We ran PET-OMAD-S (machine-learned potential) on Ta4WTi2C7 (space group Cm) ((001)-plane biaxial strain: -1.6%) and found that its V/N is 10.4 Å³ per atom.

We ran PET-MAD-S 1.6 (machine-learned potential) on ordered Sc0.25In0.25Al0.5N (space group P3m1) and found that its modulus of rigidity (Hill average) is 76.01 GPa, its Hill Young's modulus EH is 198.8 GPa, its elastic constant C11 is 279.7 GPa, its elastic constant C12 is 118.9 GPa, its elastic constant C13 is 112.7 GPa and its elastic constant C33 is 299.9 GPa.

We ran PET-OMat-S (machine-learned potential) on Li2AgTl (space group Fm-3m) and found that its compression modulus is 35 GPa.

When LuYO3 (space group P3m1) (10 GPa) is calculated with GGA-PBE, the electron effective mass m* is 0.82 m0.